Simulation summary

Task: estimate the PBEsol result for a (110)-oriented Pd4Cu5 surface (I4/mmm, #139) (22.6 Å thin film).
Answer: calculated energy band gap 0.0 eV

Task: estimate the HSE06 result for the (101) surface of Y5CuGa4 (P4/mmm) (3.4 Å film).
Answer: calculated energy band gap 0.0 eV

Q: What does HSE06 give for a (110)-oriented BaSn2Te3 surface (Pmc21, #26) (12.3 Å thin film)?
A: The calculated energy band gap is 1.0 eV.

Task: estimate the HSE06 result for the (100) surface of BaCuBiAs (P4/nmm) (4.4 Å film).
Answer: calculated energy band gap 0.0 eV

Task: estimate the GW (G₀W₀@PBE) result for In6Al3GaP10 (C2).
Answer: calculated energy band gap 1.8 eV

Task: estimate the HSE06 result for a (001)-oriented Y4Ge2N surface (I4/mmm, #139) (22.6 Å thin film).
Answer: calculated energy band gap 0.0 eV

Task: estimate the HISS result for RhCu5 (Cmmm, #65).
Answer: calculated energy band gap 0.0 eV

Task: estimate the HSE06 result for the (010) surface of PdTeSe (P21/m) (7.8 Å film).
Answer: calculated energy band gap 0.0 eV

Q: What does HISS give for HfGeSi2O8 (Cmm2, #35)?
A: The calculated energy band gap is 5.8 eV.

Task: estimate the HSE03 result for a (0001)-oriented LaBiO3 surface (R-3, #148) (9.9 Å thin film).
Answer: calculated energy band gap 1.8 eV

Task: estimate the PBEsol result for a (11-20)-oriented Mo2Ru4CuAl surface (R-3m, #166) (10.6 Å thin film).
Answer: calculated energy band gap 0.0 eV

Q: What does HSE06 give for FeRh4 (I4/mmm) (remark: not the ground state)?
A: The calculated energy band gap is 0.0 eV.

Task: estimate the rVV10 result for a sheet of SrBiSe2F (P4/nmm) (1 layer).
Answer: calculated energy band gap 0.8 eV

Q: What does optB88-vdW give for CrTeBr (P-1, #2)?
A: The calculated energy band gap is 0.4 eV.

Q: What does HSE06 give for Rh2Co5RuNi4 (Cm, #8)?
A: The calculated energy band gap is 0.0 eV.

Task: estimate the HSE06 result for a (11-20)-oriented AgCu3Al2 surface (P3m1, #156) (6.9 Å thin film).
Answer: calculated energy band gap 0.0 eV

Q: What does HSE12 give for TiCu2 (P63/mmc, #194)?
A: The calculated energy band gap is 0.0 eV.

Q: What does HSE06 give for zinc(II) selenide (Pmmn, #59)?
A: The calculated energy band gap is 2.4 eV.
Experimentally, ZnSe (F-43m) has a band gap of 2.7 eV (p-type).

Q: What does HSE06 give for K4Ag3AuZr2S8 (C2, #5)?
A: The calculated energy band gap is 2.6 eV.

Q: What does optPBE-vdW give for the (100) surface of Pt2Pd8Bi (C2/m) (20.7 Å film)?
A: The calculated energy band gap is 0.0 eV.

Task: estimate the DD-r2SCANH result for Ca4SnO5 (I4, #79).
Answer: calculated energy band gap 3.5 eV

Q: What does HISS give for a (100)-oriented LaAu2GaSi surface (P4/nmm, #129) (8.7 Å thin film)?
A: The calculated energy band gap is 0.0 eV.

Q: What does v2-sregTM give for a (110)-oriented AuBi surface (Fm-3m, #225) (10.3 Å thin film)?
A: The calculated energy band gap is 0.0 eV.

Task: estimate the r2SCAN result for a (0001)-oriented MgPd4Sn2 surface (R-3m, #166) (7.2 Å thin film).
Answer: calculated energy band gap 0.0 eV